First-principles data

When the gas-phase reaction MgCp2(OH2) → MgCp2 + H2O is calculated with PBE0-D3(BJ), the Mg-O internuclear distance to the outgoing ligand in the undissociated reactant is 2.121 angstrom, the Σ(Wiberg-Mayer bond orders) to the leaving ligand is 0.14, the relaxed force constant of the bond that breaks is 50 N/m, the net charge on the dissociating ligand in the undissociated reactant from Bader analysis is -0.03 e and the bond snapping energy (electronic, unrelaxed fragments) is 67 kJ mol⁻¹.
When the gas-phase reaction SiH3N(C(CH3)(NCH(CH3)2))(CH(CH3)2) → SiHN(C(CH3)(NCH(CH3)2))(CH(CH3)2) + H2 is calculated with RPBE//PBE0-D3(BJ) (remark: not checked against measurements), the Δ$_r$H(298 K) is 77.9 kJ mol⁻¹.